Calculated properties

Crystal  Case  Method  Remark  Molecular ΔE_ads (negative for binding) [eV]
clean (100) surface of TiN  RuO4 adsorbed on a full inhibitor layer of methanesulfonic acid (bound by MeSO3H → CH3SO3* + ½ H2; 5.6 per nm²), less one molecule per cell,, 1.78 nm² cell  optB88-vdW//r2SCAN+rVV10  not checked against measurements  -4.09
amorphous HfO2 with 6.7 OH per nm²  GaCl3 adsorbed on a full inhibitor layer of aniline (bound by aniline + OH* → C6H6N* + H2O; 4.2 per nm²), 1.19 nm² cell  HSE06-D3(BJ)//r2SCAN+rVV10  not checked against measurements; one patch of a glass that a learned potential made  -1.14